Calculated properties

Q: What does r2SCAN+rVV10 give for Cs2VAt5 [Fmm2, #42]?
A: The E_form is -0.99 eV/atom.

Q: What does DFT-r2SCAN give for Au3In2Sn [Immm, #71]?
A: The real part of the dielectric function at 633 nm is -31 and the imaginary part of the dielectric constant at a wavelength of 633 nm is 21.

Task: estimate the DFT-r2SCAN result for Dy3ReO7 [C2221, #20].
Answer: Pugh ratio (K/G) 1.95, longitudinal wave velocity 5.47 km/s, shear wave velocity 3.02 km/s, mean sound speed 3.36 km/s, Debye temp. 424 K and κ_ph,min 1.2 W/m-K

Q: What does GW (G0W0@r2SCAN) give for MgBe2Se3 [Cc, #9]?
A: The computed direct band gap is 4.67 eV, the quasiparticle weight at the valence band maximum is 0.80, the renormalisation factor Z at the conduction-band minimum is 0.82, the computed fundamental gap including spin–orbit effects is 4.29 eV and the computed spin-orbit-corrected direct band-gap energy is 4.66 eV.